gas-phase reaction Hf(N(CH3)2)4 → HfH(N(CH3)2)3 + CH3NCH2
functional: ωB97M-V//PBE0-D3(BJ)
remark: not checked against measurements
enthalpy of reaction at 298 K: 186.1 kJ mol⁻¹

the (010) surface of antipolar orthorhombic (Pbca) HfO2, long axis a, bare, lowest termination found
functional: r2SCAN+rVV10
remark: not checked against measurements
surface energy: 2.23 J/m²

AlHCl* → AlH* + Cl* on the Al-terminated Al$_3$Ti(110) surface
functional: rev-vdW-DF2
remark: this method puts whole depositions too far uphill
energy change of the surface reaction, each species adsorbed on its own: 0.30 eV

gas-phase oxidative addition Rh(C2H4)(acac) + CH3CH2I → Rh(C2H4)(C2H5)(acac)I, acac: acetylacetonate
functional: ωB97M-V//ωB97X-D3(BJ)
remark: this method missed its lab check on activation energies; backside and radical paths weren't searched
Δ‡H at 298 K (singlet PES, referenced to separated reactants): -20.4 kJ mol⁻¹

gas-phase reaction e + Co(CO)$_2$ → CO⁺ + Co(CO) + 2e
functional: B2GP-PLYP-D3(BJ)//ωB97X-D3(BJ)
remark: not checked against measurements; the double hybrid and the other functionals disagree; spin-contaminated
thermochemical threshold at 0 K: 16.85 eV

C$_2$H$_6$ on an unpassivated rutile TiO$_2$(110) surface, adsorbed as the whole molecule, 0.87 per square nanometre
functional: ωB97M-V//r2SCAN+rVV10
remark: depends on the slab's thickness
adsorption energy (negative if bound): -0.48 eV

glassy InGaZnO$_4$, Ga atom (neighbours O at 1.88, 1.90, 1.95 and 2.01 Å; H at 1.67 Å; nearest metal In at 2.95 Å; 1.67 Å from the defect) at an O vacancy holding two H (charge 0; as two H on metals; the missing O was bonded to 2 In, 1 Ga and 1 Zn; nearest metals Ga at 2.1 Å, In at 2.2 Å, Zn at 2.3 Å, In at 2.5 Å and Zn at 3.2 Å)
functional: LAK on r2SCAN geometries
remark: such values missed their lab check; a learned potential made the glass; the sign means little, as η is near 1
C_Q(⁷¹Ga): 8.3 MHz
asymmetry parameter η of the electric field gradient tensor: 0.95

gas-phase silyl group transfer between TaI$_5$ and Si$_2$H$_6$ producing Ta(SiH$_3$)I$_4$ and SiH$_3$I
functional: ωB97M-V on a saddle from the learned potential OrbMol-v2
remark: not checked against measurements; DFT didn't confirm this saddle
saddle-point electronic energy on the singlet PES relative to the reactant asymptote: 116.4 kJ mol⁻¹

monoclinic (P21/c) ZrO2 with La on 3.12% of the cation sites and Ta on 3.12% of the cation sites, stress-free, one quasi-random Zr30LaTaO64 cell
functional: r2SCAN
remark: not checked against measurements
ΔE relative to the polar Pca2_1 phase: -40.8 meV per formula unit

scission of surface-bound CH$_2$CH into surface-bound CH$_2$ and CH on Rh(111)
functional: rev-vdW-DF2
remark: not checked against measurements
energy change of the surface reaction, each species adsorbed on its own: -0.29 eV

aqueous conversion of [WO3(H3SiO4)]⁻ (tetrahedral, singlet, ligand bound by 1 O, protonated at O ×3) to [WO2(H3SiO4)(OH)2]⁻ (square pyramidal, singlet, ligand bound by 1 O, protonated at O ×3), balanced by liquid water; ligand, in any protonation state: silicate
functional: r2SCAN-D4/SMD//B3LYP-D4 with no outer waters
remark: not checked against measurements
ΔG°(25 °C): 7.2 kJ mol⁻¹

W (110), bare, reaction Hf(NEtMe)4 → Hf(NEtMe)3* + NEtMe* (Hf(NEtMe)4 = tetrakis(ethylmethylamido)hafnium) at a full inhibitor layer of acetic acid (bound by AcOH → C2H3O2* + ½ H2; 7.4 per nm²), less one molecule per cell,, 1.48 nm² surface unit cell, gas-phase pressure of 10 Pa
functional: transition-state theory on r2SCAN+rVV10
remark: not checked against measurements; from a constrained structure, not a true saddle; the final products' energy is unknown; the inhibitors move aside, over an unknown barrier; with estimated vibrations
common logarithm of the net per-site reaction rate in s⁻¹ at 150 °C, competition from other reactions ignored: -57.0
common logarithm of the net per-site reaction rate in s⁻¹ at 250 °C, competition from other reactions ignored: -47.4
common logarithm of the net per-site reaction rate in s⁻¹ at 350 °C, competition from other reactions ignored: -40.9